Relaxed structures from a DFT study of Hg on In's site in InP (F-43m)

They can include metastable forms and reference structures, such as a clean host or a free molecule. Learned potentials proposed many of the starting structures, and made any amorphous part.

A periodic cell (HgIn127P128, charge -1), relaxed in HSE06:
256
Lattice="-11.8044 11.8044 11.8044 11.8044 -11.8044 11.8044 11.8044 11.8044 -11.8044" pbc="T T T"
In 11.802 8.855 -8.851
P 7.378 7.378 -7.378
P 13.272 7.385 -7.379
P 10.325 10.333 -7.378
P 7.376 13.281 -7.376
In 11.808 5.905 -5.9
In 14.752 8.849 -5.9
In 8.852 8.856 -5.9
In 5.901 11.805 -5.897
P 7.378 4.427 -4.427
P 13.272 4.426 -4.419
P 10.327 7.379 -4.425
P 7.378 10.33 -4.425
P 4.427 13.28 -4.422
In 5.902 2.952 -2.951
In 14.752 5.905 -2.955
In 5.899 8.851 -2.953
In 11.801 2.954 -2.949
In 8.852 5.905 -2.949
In 11.801 8.857 -2.948
In 2.949 11.801 -2.947
In 8.846 11.811 -2.942
In 5.903 14.755 -2.936
In 2.958 17.698 -2.94
P 1.479 1.476 -1.472
P 7.377 1.475 -1.475
P 13.28 1.475 -1.477
P 4.426 4.428 -1.475
P 10.325 4.427 -1.472
P 16.23 4.426 -1.48
P 7.378 7.38 -1.474
P 13.278 7.379 -1.473
P 4.428 10.322 -1.482
P 10.327 10.331 -1.473
P 7.378 13.28 -1.465
P 4.428 16.229 -1.464
P 1.478 19.179 -1.473
In 0.002 -0.002 0.001
In 11.806 0.001 -0.002
In 20.655 2.95 -0.005
In 2.953 2.952 0.002
In 8.85 2.952 0.003
In 14.756 2.952 -0.004
In 5.9 5.907 0.001
In 11.802 5.904 0.001
In 17.704 5.901 -0.004
In 2.948 8.857 -0.003
In 8.847 8.862 0.007
In 0.003 11.802 -0.002
In 5.878 11.817 0.014
In 11.794 11.811 0.007
In 2.965 14.729 0.014
In 0.009 17.699 0.007
In 2.958 20.648 0.007
P 13.282 -1.472 1.476
P 19.181 -1.475 1.475
P -1.476 1.476 1.474
P 4.427 1.474 1.477
P 10.327 1.475 1.476
P 16.231 1.477 1.474
P 1.475 4.428 1.476
P 7.376 4.429 1.477
P 13.28 4.426 1.475
P 19.18 4.426 1.474
P 4.427 7.383 1.476
P 10.328 7.379 1.476
P 1.468 10.322 1.476
P 7.378 10.338 1.476
P -1.472 13.28 1.476
P 4.426 13.278 1.475
P 10.318 13.28 1.477
P 1.486 16.23 1.476
P -1.474 19.181 1.475
P 4.427 19.172 1.476
In 11.805 -2.949 2.949
In 2.952 5.907 2.949
In -0.002 8.852 2.948
In 2.965 11.817 2.925
In 17.706 -2.951 2.951
In 2.951 -0.004 2.952
In 8.851 -0.004 2.95
In 14.757 0.002 2.952
In 20.655 0.002 2.951
In 0 2.952 2.951
In 5.901 2.951 2.951
In 11.803 2.951 2.952
In 17.706 2.951 2.951
In 8.852 5.906 2.953
In 14.758 5.899 2.952
In 5.902 8.868 2.951
In 11.807 8.85 2.955
In -2.947 11.806 2.95
In 8.84 11.816 2.978
In 0.014 14.755 2.951
Hg 5.903 14.755 2.95
In -2.947 17.705 2.952
In 2.964 17.693 2.976
P 13.277 -4.427 4.428
P 4.425 -1.48 4.426
P 10.326 -1.478 4.428
P 16.231 -1.475 4.428
P 1.475 1.475 4.426
P 7.375 1.474 4.426
P 13.279 1.476 4.428
P -1.476 4.427 4.428
P 4.427 4.429 4.425
P 10.328 4.427 4.427
P 16.232 4.425 4.429
P -4.427 7.378 4.428
P 1.476 7.38 4.427
P 7.377 7.382 4.427
P 13.284 7.373 4.428
P -1.474 10.33 4.427
P 4.427 10.338 4.426
P 10.336 10.321 4.427
P -4.426 13.282 4.426
P 1.486 13.28 4.426
P 7.378 13.278 4.427
P -1.471 16.231 4.426
P 4.426 16.23 4.426
In 8.844 -2.961 5.896
In 14.753 -2.953 5.902
In -0.003 0.001 5.904
In 5.899 -0.004 5.901
In 11.801 -0.002 5.902
In 14.756 2.949 5.907
In -2.952 2.953 5.907
In 2.953 2.952 5.899
In 8.85 2.951 5.9
In -5.901 5.901 5.907
In 0.001 5.905 5.902
In 5.903 5.907 5.902
In 11.807 5.9 5.905
In -2.95 8.856 5.901
In 2.957 8.863 5.895
In 8.855 8.857 5.906
In -5.903 11.807 5.9
In 0.009 11.812 5.895
In 5.927 11.817 5.889
In 11.8 11.801 5.906
In 8.839 14.729 5.89
In -2.947 14.757 5.901
In 2.963 14.781 5.889
In 5.874 17.693 5.889
P 13.277 -7.377 7.377
P 4.426 -4.419 7.385
P 10.325 -4.428 7.376
P 16.23 -4.43 7.374
P 1.473 -1.473 7.379
P 7.376 -1.477 7.377
P 13.278 -1.477 7.376
P -1.477 1.476 7.38
P 4.426 1.475 7.378
P 10.324 1.475 7.374
P -4.427 4.426 7.383
P 1.479 4.427 7.374
P 7.377 4.428 7.378
P 13.281 4.426 7.381
P -7.378 7.376 7.381
P -1.475 7.38 7.376
P 4.425 7.38 7.377
P 10.33 7.375 7.38
P -4.427 10.333 7.375
P 1.477 10.331 7.376
P 7.376 10.321 7.385
P -7.379 13.28 7.378
P -1.474 13.28 7.377
P 4.426 13.28 7.367
P 7.375 16.23 7.367
In 8.844 -5.91 8.843
In 2.958 11.811 8.844
In 8.855 11.801 8.85
In 5.901 14.755 8.839
In 11.805 -8.856 8.856
In 14.752 -5.903 8.851
In 11.8 -2.954 8.85
In 5.898 -2.949 8.856
In 2.948 0.001 8.856
In 8.851 -0.002 8.851
In 11.802 2.948 8.852
In 0.002 2.954 8.852
In 5.901 2.951 8.854
In -2.948 5.905 8.857
In 2.951 5.905 8.852
In 8.855 5.901 8.856
In 11.807 8.849 8.857
In -5.9 8.855 8.852
In 0.002 8.857 8.851
In 5.904 8.851 8.856
In -8.853 11.802 8.856
In -2.95 11.806 8.852
P 10.327 -7.377 10.327
P 7.377 -4.428 10.327
P 13.277 -4.428 10.327
P 4.425 -1.471 10.333
P 10.326 -1.477 10.327
P 1.473 1.476 10.33
P 7.377 1.476 10.329
P 13.273 1.476 10.322
P -1.469 4.426 10.323
P 4.424 4.427 10.329
P 10.33 4.426 10.33
P -4.428 7.384 10.322
P 1.476 7.379 10.328
P 7.377 7.374 10.333
P -7.378 10.327 10.33
P -1.475 10.33 10.328
P 4.425 10.33 10.327
P 10.33 10.327 10.331
P 7.377 13.28 10.324
In 11.801 -5.903 11.802
In 8.851 -2.953 11.802
In 2.948 -2.949 11.806
In 5.901 0.003 11.808
In 8.857 2.949 11.806
In -2.964 2.976 11.818
In 2.945 2.953 11.806
In -5.877 5.889 11.818
In -0.005 5.905 11.803
In 5.901 5.9 11.807
In -2.95 8.849 11.803
In 2.951 8.856 11.803
In 8.855 8.851 11.805
In -5.901 11.8 11.806
In 5.903 11.805 11.8
P 4.426 -4.427 13.279
P 10.324 -4.43 13.28
P 1.473 -1.475 13.28
P 7.378 -1.475 13.281
P 4.424 1.477 13.282
P -4.426 4.427 13.28
P 1.47 4.426 13.281
P 7.379 4.426 13.281
P -1.47 7.384 13.282
P 4.424 7.377 13.281
P -10.328 10.327 13.279
P -4.428 10.324 13.281
In -2.965 5.888 14.732
In 8.85 -5.904 14.755
In 5.901 -2.951 14.756
In 2.946 0.001 14.758
In -0.016 2.951 14.756
In 5.901 2.951 14.756
In 2.945 5.901 14.755
In -5.903 8.839 14.756
P 4.425 -1.475 16.232
P 1.47 1.476 16.232
P -1.487 4.426 16.232
P 4.424 4.425 16.23
P -4.429 7.367 16.231
In 2.952 -2.954 17.71
In 2.946 2.95 17.706
In -0.011 5.896 17.7
In 5.902 5.9 17.704
P 1.477 -1.478 19.184
P -1.469 1.476 19.189

A periodic cell (HgIn127P128, charge -1), relaxed in DD-r2SCAN (10.3% exact exchange):
256
Lattice="-11.784 11.784 11.784 11.784 -11.784 11.784 11.784 11.784 -11.784" pbc="T T T"
In 11.781 8.84 -8.835
P 7.366 7.364 -7.365
P 13.25 7.372 -7.366
P 10.307 10.315 -7.365
P 7.363 13.258 -7.363
In 11.788 5.894 -5.889
In 8.837 8.84 -5.89
In 14.727 8.834 -5.889
In 5.89 11.785 -5.887
P 7.366 4.418 -4.419
P 13.25 4.418 -4.412
P 10.309 7.366 -4.417
P 7.365 10.312 -4.417
P 4.419 13.257 -4.414
In 5.891 2.946 -2.946
In 11.781 2.948 -2.944
In 8.837 5.894 -2.943
In 14.727 5.894 -2.95
In 5.889 8.836 -2.948
In 11.781 8.841 -2.943
In 2.943 11.781 -2.941
In 8.83 11.791 -2.936
In 5.891 14.73 -2.931
In 2.952 17.669 -2.936
P 1.476 1.473 -1.469
P 7.364 1.472 -1.472
P 13.258 1.472 -1.475
P 4.419 4.42 -1.472
P 10.307 4.419 -1.469
P 16.203 4.418 -1.477
P 7.365 7.367 -1.471
P 13.255 7.366 -1.471
P 4.42 10.304 -1.479
P 10.309 10.313 -1.471
P 7.364 13.257 -1.462
P 4.419 16.202 -1.462
P 1.474 19.147 -1.471
In 0.002 -0.002 0.001
In 11.786 0.001 -0.002
In 2.948 2.946 0.003
In 8.835 2.946 0.003
In 14.731 2.947 -0.004
In 20.62 2.944 -0.004
In 5.89 5.897 0.002
In 11.781 5.894 0.001
In 17.674 5.891 -0.004
In 2.943 8.842 -0.002
In 8.83 8.848 0.007
In 0.004 11.781 -0.002
In 5.866 11.797 0.014
In 11.774 11.791 0.007
In 2.959 14.705 0.014
In 0.009 17.669 0.007
In 2.953 20.612 0.007
P 1.474 -1.475 1.473
P 13.26 -1.469 1.474
P 19.148 -1.473 1.472
P -1.474 1.473 1.472
P 4.42 1.471 1.475
P 10.31 1.472 1.474
P 16.204 1.474 1.471
P 1.473 4.42 1.474
P 7.363 4.421 1.475
P 13.257 4.418 1.472
P 19.147 4.417 1.471
P 4.419 7.37 1.474
P 10.309 7.367 1.473
P 1.466 10.304 1.475
P 7.364 10.321 1.474
P -1.469 13.257 1.474
P 4.418 13.257 1.473
P 10.3 13.257 1.474
P 1.483 16.202 1.474
P -1.472 19.148 1.473
P 4.419 19.138 1.474
In 11.786 -2.944 2.944
In 17.675 -2.946 2.946
In 2.947 -0.005 2.948
In 8.836 -0.005 2.945
In 14.732 0.002 2.946
In 20.619 0.002 2.946
In -0.001 2.946 2.946
In 5.892 2.946 2.946
In 11.784 2.946 2.946
In 17.675 2.946 2.946
In 2.947 5.897 2.945
In 8.836 5.897 2.948
In 14.732 5.889 2.946
In -0.003 8.836 2.944
In 11.786 8.836 2.949
In 5.891 8.853 2.946
In -2.942 11.785 2.945
In 2.959 11.797 2.921
In 0.014 14.73 2.946
Hg 5.892 14.73 2.946
In -2.942 17.675 2.948
In 8.824 11.797 2.972
In 2.959 17.662 2.972
P 13.255 -4.42 4.42
P 4.419 -1.478 4.419
P 10.309 -1.475 4.42
P 16.203 -1.473 4.421
P 1.473 1.472 4.419
P 7.363 1.471 4.418
P 13.257 1.473 4.42
P -1.474 4.418 4.421
P 4.42 4.421 4.418
P 10.31 4.42 4.419
P 16.204 4.417 4.421
P -4.42 7.364 4.421
P 1.474 7.367 4.42
P 7.364 7.37 4.419
P 13.26 7.361 4.419
P -1.471 10.312 4.42
P 4.419 10.321 4.419
P 10.317 10.304 4.418
P -4.418 13.258 4.418
P 1.483 13.257 4.419
P 7.364 13.257 4.419
P -1.469 16.202 4.419
P 4.419 16.203 4.419
In 8.831 -2.956 5.885
In 14.727 -2.948 5.892
In -0.003 0.001 5.894
In 5.89 -0.005 5.891
In 11.781 -0.002 5.892
In -2.948 2.947 5.897
In 2.948 2.946 5.89
In 8.835 2.946 5.89
In 14.731 2.944 5.897
In -5.891 5.891 5.897
In 0.002 5.894 5.892
In 5.893 5.897 5.891
In 11.786 5.891 5.894
In -2.945 8.84 5.892
In 2.953 8.848 5.885
In 8.84 8.842 5.895
In 0.009 11.791 5.885
In 5.917 11.798 5.879
In 11.779 11.782 5.895
In -2.942 14.731 5.891
In 8.824 14.705 5.879
In 2.959 14.755 5.879
In 5.866 17.662 5.879
P 13.255 -7.365 7.364
P 4.42 -4.412 7.372
P 10.309 -4.421 7.364
P 16.203 -4.423 7.362
P 1.471 -1.472 7.367
P 7.365 -1.475 7.364
P 13.255 -1.475 7.364
P -1.475 1.472 7.367
P 4.419 1.472 7.365
P 10.307 1.473 7.362
P -4.42 4.418 7.37
P 1.476 4.419 7.362
P 7.364 4.42 7.365
P 13.258 4.419 7.367
P -7.366 7.364 7.367
P -1.472 7.366 7.364
P 4.418 7.367 7.364
P 10.312 7.363 7.367
P -4.42 10.315 7.362
P 1.474 10.313 7.364
P 7.363 10.304 7.372
P -7.367 13.257 7.365
P -1.472 13.256 7.364
P 4.419 13.257 7.355
In 11.786 -8.841 8.841
In 8.831 -5.899 8.829
In 14.727 -5.893 8.836
In 5.889 -2.944 8.84
In 11.781 -2.949 8.836
In 2.944 0.001 8.841
In 8.837 -0.002 8.836
In 0.002 2.948 8.836
In 5.892 2.946 8.838
In 11.781 2.943 8.836
In -2.944 5.894 8.843
In 2.946 5.894 8.836
In 8.84 5.891 8.841
In -5.89 8.84 8.836
In 0.002 8.841 8.836
In 5.894 8.836 8.84
In 11.786 8.835 8.841
In -8.838 11.782 8.841
In -2.944 11.785 8.836
In 2.953 11.791 8.829
In 8.84 11.781 8.834
In 5.892 14.73 8.824
P 10.309 -7.365 10.31
P 7.365 -4.42 10.309
P 13.255 -4.421 10.31
P 4.419 -1.469 10.315
P 10.309 -1.475 10.31
P 1.471 1.472 10.312
P 7.366 1.473 10.312
P 13.25 1.474 10.305
P -1.467 4.418 10.305
P 4.417 4.418 10.312
P 10.312 4.419 10.312
P -4.421 7.372 10.305
P 1.474 7.366 10.31
P 7.364 7.361 10.315
P -7.366 10.309 10.312
P -1.472 10.312 10.31
P 4.418 10.312 10.309
P 10.312 10.31 10.313
P 7.364 13.257 10.307
In 11.781 -5.893 11.782
In 2.944 -2.944 11.785
In 8.837 -2.948 11.782
In 5.892 0.002 11.787
In 2.941 2.947 11.786
In 8.842 2.944 11.786
In -2.96 2.971 11.798
In -5.867 5.878 11.798
In -0.005 5.894 11.782
In 5.892 5.889 11.787
In -2.944 8.833 11.782
In 2.946 8.84 11.782
In 8.839 8.836 11.785
In -5.891 11.779 11.786
In 5.893 11.785 11.78
P 4.419 -4.42 13.256
P 10.307 -4.423 13.258
P 1.471 -1.472 13.257
P 7.366 -1.473 13.258
P 4.417 1.474 13.259
P -4.419 4.419 13.257
P 1.468 4.418 13.258
P 7.366 4.418 13.259
P -1.467 7.371 13.259
P 4.417 7.364 13.258
P -4.42 10.306 13.258
In 8.835 -5.895 14.73
In 5.891 -2.946 14.73
In 2.941 0.001 14.732
In -0.015 2.946 14.73
In 5.892 2.946 14.73
In -2.96 5.878 14.705
In 2.941 5.891 14.729
In -5.892 8.823 14.73
P 4.417 -1.473 16.203
P 1.468 1.473 16.203
P -1.484 4.418 16.203
P 4.417 4.417 16.202
P -4.42 7.354 16.203
In 2.946 -2.948 17.678
In 5.892 0.002 17.674
In 2.941 2.944 17.675
In -0.01 5.885 17.669
In 5.891 5.889 17.674
P -4.42 4.418 19.139
P 1.474 -1.474 19.151
P -1.467 1.474 19.156

A periodic cell (HgIn127P128, charge -1), relaxed in r2SCAN:
256
Lattice="-11.8135 11.8135 11.8135 11.8135 -11.8135 11.8135 11.8135 11.8135 -11.8135" pbc="T T T"
In 11.811 8.862 -8.857
P 7.384 7.383 -7.383
P 13.283 7.39 -7.384
P 10.332 10.341 -7.383
P 7.382 13.291 -7.381
In 11.817 5.909 -5.904
In 8.859 8.862 -5.904
In 14.764 8.856 -5.904
In 5.905 11.815 -5.901
P 7.384 4.429 -4.43
P 13.283 4.429 -4.423
P 10.335 7.385 -4.428
P 7.383 10.338 -4.427
P 4.43 13.29 -4.425
In 5.906 2.953 -2.953
In 11.811 2.956 -2.951
In 8.859 5.909 -2.951
In 14.764 5.909 -2.957
In 5.904 8.858 -2.955
In 11.81 8.863 -2.95
In 2.95 11.811 -2.949
In 8.852 11.821 -2.943
In 5.906 14.767 -2.938
In 2.96 17.713 -2.943
P 1.48 1.477 -1.472
P 7.383 1.475 -1.476
P 4.43 4.431 -1.476
P 10.332 4.43 -1.472
P 16.244 4.429 -1.481
P 7.383 7.385 -1.475
P 13.288 7.385 -1.474
P 4.431 10.33 -1.483
P 10.334 10.339 -1.474
P 7.382 13.291 -1.465
P 4.43 16.243 -1.465
P 1.478 19.195 -1.474
In 0.002 -0.002 0.002
In 11.815 0.001 -0.002
In 2.956 2.953 0.003
In 8.857 2.953 0.003
In 14.768 2.955 -0.004
In 20.672 2.952 -0.004
In 5.905 5.911 0.002
In 11.811 5.909 0.001
In 17.718 5.905 -0.004
In 2.95 8.864 -0.002
In 8.852 8.87 0.008
In 0.004 11.811 -0.002
In 5.881 11.827 0.014
In 11.803 11.821 0.008
In 2.966 14.741 0.014
In 0.009 17.713 0.008
In 2.96 20.664 0.008
P 1.477 -1.479 1.477
P 13.294 -1.473 1.477
P 19.196 -1.477 1.476
P -1.478 1.477 1.476
P 4.431 1.474 1.478
P 10.336 1.475 1.478
P 16.244 1.478 1.475
P 1.477 4.431 1.478
P 7.382 4.432 1.478
P 13.29 4.429 1.476
P 19.195 4.428 1.475
P 4.43 7.388 1.478
P 10.335 7.385 1.477
P 1.469 10.33 1.478
P 7.382 10.348 1.478
P -1.472 13.29 1.478
P 4.43 13.291 1.478
P 10.325 13.291 1.478
P 1.487 16.243 1.478
P -1.475 19.196 1.477
P 4.43 19.186 1.478
In 2.967 11.827 2.928
In 11.815 -2.951 2.951
In 17.72 -2.954 2.954
In 2.954 -0.005 2.955
In 8.859 -0.005 2.952
In 14.769 0.002 2.954
In 20.671 0.002 2.954
In 0 2.953 2.954
In 5.906 2.953 2.954
In 11.813 2.953 2.954
In 17.72 2.953 2.954
In 2.954 5.911 2.952
In 8.858 5.911 2.955
In 14.769 5.904 2.954
In -0.003 8.858 2.951
In 5.906 8.875 2.954
In 11.815 8.858 2.957
In -2.949 11.814 2.952
In 8.846 11.827 2.98
In 0.014 14.767 2.954
Hg 5.907 14.767 2.953
In -2.949 17.719 2.955
In 2.967 17.706 2.98
P 13.288 -4.431 4.431
P 4.43 -1.482 4.43
P 10.335 -1.479 4.431
P 16.244 -1.477 4.432
P 1.477 1.475 4.43
P 7.382 1.474 4.429
P 13.29 1.477 4.432
P -1.478 4.429 4.432
P 4.431 4.432 4.429
P 10.336 4.431 4.43
P 16.244 4.428 4.433
P -4.431 7.383 4.432
P 1.477 7.385 4.431
P 7.382 7.388 4.43
P 13.294 7.379 4.43
P -1.475 10.338 4.431
P 4.43 10.348 4.43
P 10.343 10.33 4.43
P -4.429 13.291 4.429
P 1.487 13.291 4.43
P 7.382 13.291 4.43
P -1.472 16.243 4.43
P 4.431 16.242 4.429
In 8.852 -2.963 5.9
In 14.764 -2.956 5.906
In -0.003 0.001 5.909
In 5.905 -0.005 5.906
In 11.811 -0.002 5.906
In -2.955 2.955 5.912
In 2.956 2.953 5.904
In 8.857 2.953 5.905
In 14.768 2.952 5.912
In -5.906 5.905 5.912
In 0.002 5.909 5.906
In 5.908 5.911 5.906
In 11.815 5.905 5.909
In -2.952 8.862 5.906
In 2.96 8.87 5.9
In 8.862 8.864 5.91
In 0.009 11.821 5.9
In 5.932 11.827 5.894
In 11.809 11.811 5.91
In 8.846 14.741 5.894
In -2.949 14.768 5.906
In 2.966 14.792 5.894
In 5.88 17.707 5.894
P 13.288 -7.383 7.383
P 4.431 -4.423 7.391
P 10.334 -4.432 7.382
P 16.243 -4.434 7.38
P 1.475 -1.475 7.385
P 7.383 -1.479 7.383
P 13.288 -1.478 7.382
P -1.478 1.476 7.386
P 4.43 1.475 7.384
P 10.332 1.477 7.38
P -4.431 4.429 7.389
P 1.48 4.43 7.38
P 7.382 4.431 7.384
P 13.291 4.43 7.386
P -7.384 7.382 7.386
P -1.476 7.385 7.382
P 4.429 7.385 7.383
P 10.338 7.381 7.385
P -4.431 10.341 7.38
P 1.478 10.339 7.382
P 7.382 10.33 7.391
P -7.385 13.29 7.383
P -1.475 13.29 7.383
P 4.43 13.291 7.373
In 5.906 14.767 8.846
In 11.815 -8.863 8.863
In 8.852 -5.914 8.851
In 14.764 -5.908 8.858
In 5.904 -2.951 8.863
In 11.81 -2.957 8.857
In 2.951 0.001 8.863
In 8.859 -0.002 8.858
In 0.002 2.956 8.858
In 5.906 2.953 8.861
In 11.811 2.95 8.858
In -2.951 5.909 8.865
In 2.954 5.909 8.858
In 8.862 5.906 8.863
In -5.905 8.862 8.858
In 0.003 8.863 8.858
In 5.909 8.858 8.863
In 11.816 8.857 8.864
In -8.86 11.811 8.863
In -2.952 11.814 8.858
In 2.96 11.821 8.851
In 8.862 11.811 8.856
P 10.335 -7.383 10.335
P 7.383 -4.431 10.335
P 13.288 -4.432 10.336
P 4.43 -1.473 10.341
P 10.335 -1.478 10.336
P 1.474 1.476 10.338
P 7.384 1.477 10.338
P 13.283 1.477 10.33
P -1.47 4.429 10.33
P 4.428 4.429 10.338
P 10.339 4.43 10.338
P -4.432 7.39 10.33
P 1.478 7.385 10.336
P 7.383 7.379 10.341
P -7.384 10.334 10.338
P -1.476 10.338 10.336
P 4.429 10.338 10.335
P 10.338 10.335 10.339
P 1.477 13.29 10.335
P 7.383 13.29 10.332
In 11.811 -5.908 11.812
In 2.951 -2.951 11.815
In 8.859 -2.956 11.812
In 5.906 0.002 11.817
In -2.967 2.979 11.827
In 2.948 2.955 11.815
In 8.864 2.952 11.815
In -5.882 5.893 11.828
In -0.005 5.909 11.811
In 5.906 5.904 11.817
In -2.951 8.856 11.811
In 2.954 8.862 11.812
In 8.862 8.858 11.815
In -5.906 11.809 11.815
In 5.908 11.815 11.809
P 4.43 -4.431 13.29
P 10.332 -4.434 13.291
P 1.474 -1.476 13.29
P 7.384 -1.477 13.291
P 4.427 1.478 13.292
P -4.431 4.429 13.291
P 1.471 4.429 13.291
P 7.385 4.429 13.292
P -1.47 7.39 13.292
P 4.428 7.383 13.291
P -4.431 10.332 13.291
In -2.967 5.893 14.742
In 8.857 -5.91 14.767
In 5.906 -2.954 14.767
In 2.948 0.001 14.769
In -0.016 2.953 14.767
In 5.906 2.953 14.767
In 2.948 5.905 14.766
In -5.907 8.845 14.767
P 4.428 -1.477 16.244
P 1.471 1.477 16.244
P -1.488 4.429 16.243
P 4.427 4.428 16.243
P -4.431 7.372 16.243
In 2.954 -2.956 17.723
In 5.906 0.002 17.718
In 2.948 2.952 17.72
In -0.01 5.899 17.714
In 5.906 5.904 17.718
P 1.478 -1.478 19.199
P -1.47 1.477 19.204
P -4.431 4.429 19.186
